the surface reaction HI* + O* → OH* + I* on the Ni/Si-terminated NiSi(111) surface was studied in r2SCAN+rVV10//rev-vdW-DF2 (remark: the same calculation in rev-vdW-DF2 missed its lab check), where its barrier height from the separately adsorbed reactants equals 0.11 eV.
Within r2SCAN+rVV10//rev-vdW-DF2, the reaction Ir(C2H4)2(Cp)* + O* → Ir(C2H4)2* + cyclo[CH(O)CHCHCHCH]* on Ir(111) (remark: the same calculation in rev-vdW-DF2 missed its lab check; only an estimate, as no saddle converged) is found to have a barrier height from the separately adsorbed reactants of 0.20 eV.
the reaction IrH(CO)3* + H* → Ir(CO)3* + H2* on Al/Ir-terminated IrAl(110) was studied in r2SCAN+rVV10//rev-vdW-DF2 (remark: the same calculation in rev-vdW-DF2 missed its lab check; only an estimate, as no saddle converged), where its barrier height from the separately adsorbed reactants equals 1.37 eV.
Within rev-vdW-DF2, Al(CH3)3* + TiI4* -> Al(CH3)3I* + TiI3* on γ-TiAl(110) with Al termination (remark: this method missed its lab check; an adsorbed state has a lower form, perhaps behind a barrier; the saddle is only one stage's, and another may be higher; DFT didn't follow the whole path; the top lies below the separated reactants or products) is found to have a barrier height from the separately adsorbed reactants of -0.72 eV.
the reaction cyclo[C(C(CH)(CH3))CCHC(CH3)(O)CHCH]* + O* → cyclo[C(C(C)(CH3))CCHC(CH3)(O)CHCH]* + OH* on Ru(10-11) was studied in r2SCAN+rVV10//rev-vdW-DF2 (remark: the same calculation in rev-vdW-DF2 missed its lab check), where its barrier height from the separately adsorbed reactants equals 1.81 eV.
Within r2SCAN+rVV10//rev-vdW-DF2, the step MoO<sub>2</sub>Cl<sub>2</sub>* + Si* → MoO<sub>2</sub>Cl* + SiCl* on Mo(110) with a preadsorbed Si coverage of 10.7 nm⁻² (lateral cell area: 1.12 nm²) (remark: the same calculation in rev-vdW-DF2 missed its lab check on clean surfaces' barriers; an adsorbed state may be short-lived; the surface itself rearranges) is found to have a barrier height from the separately adsorbed reactants of 1.01 eV.
the elementary step *RhCl(CO)<sub>2</sub> + *AlH<sub>2</sub> → *Rh(CO)<sub>2</sub> + *AlH<sub>2</sub>Cl on the Rh(111) surface was studied in RPBE//rev-vdW-DF2 (remark: a bond is so stretched that an adsorbate may be little more than its pieces; the barrier may be far too high, as the path may not begin at the reactant's lowest pose; only an estimate, as no saddle converged; further bonds break past the saddle), where its barrier height from the separately adsorbed reactants equals 0.58 eV.
Within r2SCAN+rVV10//rev-vdW-DF2, the reaction between surface-bound PtCl2(CO)2 and SiCl3 yielding PtCl(CO)2 and SiCl4 adsorbates on the Si-terminated (011) face of PtSi (axes chosen so that b < a < c) (remark: the same calculation in rev-vdW-DF2 missed its lab check; a pose with a barely broken bond is lower; further bonds break past the saddle) is found to have a barrier height from the separately adsorbed reactants of 0.46 eV.